Compound, Space group, Case, Functional, Remark, Surface energy [J m⁻²]
Co4HfMg, #216, (210) slab, DFT (r2SCAN), -, 2.32
Fe7Ga, I4/mmm, (100) surface, DFT (r2SCAN), -, 2.33
Bi4Te5S, #166, (0001) slab, r²SCAN+rVV10, -, 0.15
Ir3Si, #140, (101) slab, DFT (r2SCAN), -, 2.46
ZrGe2O6, #60, (110) slab, r²SCAN+rVV10, -, 1.67
SnZn8Cu16Ge7S32, #111, (110) slab, DFT (r2SCAN), may be polar, 0.58
NaSH (sodium bisulfide), #11, (110) slab, r²SCAN+rVV10, -, 0.25
BeAg2SiS4, #82, (112) slab, DFT (r2SCAN), -, 0.56
W3V8Ti, #156, (01-12) slab, DFT (r2SCAN), -, 3.06
Cd2Ge2SbP3, #5, (11-1) slab, r²SCAN+rVV10, -, 0.74
SnAu2Sc2, #127, (211) slab, DFT (r2SCAN), -, 1.17
CuHg2AlTe4, I-42m, (001) surface, DFT (r2SCAN), -, 0.21
RuZr6O, #26, (100) slab, DFT (r2SCAN), -, 1.68
PdK6Si2, #166, (10-11) slab, DFT (r2SCAN), perhaps lowered by a distortion, 0.22
TaRaSe3, #194, (21-30) slab, r²SCAN+rVV10, -, 0.49
B2 TiZn, Pm-3m, (310) surface, DFT (r2SCAN), -, 2.20
RuNi16Mn15, #225, (100) slab, DFT (r2SCAN), -, 2.18
Co5Sc2B4, #69, "(010) slab, no spin", DFT (r2SCAN), -, 2.46
Co2MgLa2, #65, (041) slab, DFT (r2SCAN), -, 0.93
SnWTa2, #131, (210) slab, DFT (r2SCAN), -, 2.42
WTa4, #87, (100) slab, DFT (r2SCAN), -, 2.92
ZrGe4O10, #2, (012) slab, DFT (r2SCAN), -, 1.16
Ba6Al2O8(O2), I4/m, (301) surface, r²SCAN+rVV10, -, 0.78
Sc3GeS2, Immm, (010) surface, r²SCAN+rVV10, -, 0.92
InSb3Se6, R3m, (0001) surface, r²SCAN+rVV10, -, 0.16
Mo5Ge3, #140, (211) slab, DFT (r2SCAN), -, 1.92
OsCa3LiO6, #167, (01-12) slab, DFT (r2SCAN), -, 1.18
Ag5Pd3, #166, (21-31) slab, DFT (r2SCAN), -, 1.29
NiO(OH) (nickel(III) oxyhydroxide), #8, (001) slab, r²SCAN+U+rVV10, may be polar, 0.66
BaGe2P2, #105, (100) slab, r²SCAN+rVV10, -, 0.83
CdMgSi2As4, #82, (110) slab, DFT (r2SCAN), -, 0.69
Mo3Ti2Si3, #87, (001) slab, DFT (r2SCAN), -, 2.24